First-principles data

## orthorhombic CMg [No. 28]
r2SCAN+rVV10 results
volume: 16.2 Å³/atom

## Cu2Al2O5 [R-3m]
r²SCAN results
formation energy: -1.94 eV/atom

## monoclinic Al<sub>2</sub>N<sub>6</sub>W<sub>3</sub> (001) surface [No. 8]
r²SCAN results
remark: may be polar
surface energy: 2.52 J/m2

## orthorhombic H<sub>6</sub>LaY<sub>2</sub> [No. 71]
the RPA on formation and cohesion (on r2SCAN's orbitals) results
formation energy by the RPA: -0.72 eV per atom